Simulation summary

[r2SCAN] YRu4Sn6 (I-42m), (001)-oriented surface, 2 Sn termination above 2 Ru: scalar surface stress ½ Tr f (positive if tensile) = 0.6 N/m
[r2SCAN] TiMnAl2 (P4/mmm), (100)-oriented surface, a half layer of Al termination above TiMn: scalar surface stress ½ Tr f (positive if tensile) = 0.8 N/m
[r2SCAN] α-Sr2GeN2, (110)-oriented surface, Ge termination above Sr: scalar surface stress ½ Tr f (positive if tensile) = 1.3 N/m
[r2SCAN] MnV4Se8 (F-43m), (110)-oriented surface, Se (out of VSe) termination above a half layer of Se, V (out of VSe) and MnV2Se4: scalar surface stress ½ Tr f (positive if tensile) = 0.3 N/m
[r2SCAN] Ca3Cu4Si4 (Immm), (100) surface, ending in Ca3Cu4Si4 over Ca3Cu4Si4: scalar surface stress ½ Tr f (positive if tensile) = 0.5 N/m
[r2SCAN] Cd3O2S (Cc), (010)-oriented surface, CdO termination above S: scalar surface stress ½ Tr f (positive if tensile) = 0.0 N/m
[r2SCAN] ZrPdSb (Pnma), (001)-oriented surface, Pd termination above Sb: scalar surface stress ½ Tr f (positive if tensile) = 1.7 N/m
[r2SCAN] LaZn2 (Imma), (011) surface, ending in La over Zn: scalar surface stress ½ Tr f (positive if tensile) = 1.1 N/m
[r2SCAN] Ba3Tb2O5Cl2 (I4/mmm), (001)-oriented surface, Cl termination above Ba (remark: 4f levels left out): scalar surface stress ½ Tr f (positive if tensile) = 0.5 N/m
[r²SCAN+rVV10] La2Al2I (P63/mmc), (10-10)-oriented surface, a half layer of La termination above Al2I: scalar surface stress ½ Tr f (positive if tensile) = 0.4 N/m
[r2SCAN] Y3Co3Al (Cmcm), (010)-oriented surface, 2 Y termination above Co: scalar surface stress ½ Tr f (positive if tensile) = 1.7 N/m
[r2SCAN] Ti3Al (P63/mmc), (10-10) surface, ending in TiAl over 2 Ti: scalar surface stress ½ Tr f (positive if tensile) = 2.2 N/m
[r2SCAN] TbAl2 (Fd-3m), (110) surface, ending in half a plane of Al over TbAl: scalar surface stress ½ Tr f (positive if tensile) = 0.8 N/m
[r2SCAN] K2CdPb (Cmcm), (110)-oriented surface, K termination above Pb: scalar surface stress ½ Tr f (positive if tensile) = 0.1 N/m
[r2SCAN] YScZn2Sn2 (P63/mmc), (10-10)-oriented surface, 0.5 Sc (out of YSc) termination above Zn (out of ZnSn), Sn (out of ZnSn), YSc0.5 (out of YSc) and ZnSn: scalar surface stress ½ Tr f (positive if tensile) = 0.7 N/m
[r²SCAN+rVV10] Ag3BiTe3 (R-3), (10-11)-oriented surface, Te termination above Ag: scalar surface stress ½ Tr f (positive if tensile) = -0.2 N/m
[r2SCAN] Ni5Ga3 (Cmmm), (110) surface, ending in half a plane of NiGa over Ni: scalar surface stress ½ Tr f (positive if tensile) = 3.1 N/m
[r2SCAN] BaAu3Ge (P4/nmm), (001)-oriented surface, a half layer of Ba termination above Au: scalar surface stress ½ Tr f (positive if tensile) = 0.1 N/m
[r2SCAN] tantalum disilicide (I4/mmm), (001)-oriented surface, Si termination above Ta: scalar surface stress ½ Tr f (positive if tensile) = -3.5 N/m
[r2SCAN] SrMgPd (Pnma), (100)-oriented surface, Sr termination above Mg: scalar surface stress ½ Tr f (positive if tensile) = 1.2 N/m
[r2SCAN] tungsten digermanide (Pnma), (100)-oriented surface, Ge termination above Ge and 2 W: scalar surface stress ½ Tr f (positive if tensile) = 2.4 N/m
[r2SCAN] cobalt diantimonide (Pnnm), (110)-oriented surface, Sb termination above Sb and 2 Co: scalar surface stress ½ Tr f (positive if tensile) = 0.6 N/m
[r2SCAN] Ti3AuAl2 (Cmmm), (131) surface, ending in Ti3AuAl2 over Ti3AuAl2: scalar surface stress ½ Tr f (positive if tensile) = 1.7 N/m
[r2SCAN] Cr6C2N (P-31m), (10-10)-oriented surface, a half layer of Cr2N termination above Cr2C: scalar surface stress ½ Tr f (positive if tensile) = 0.7 N/m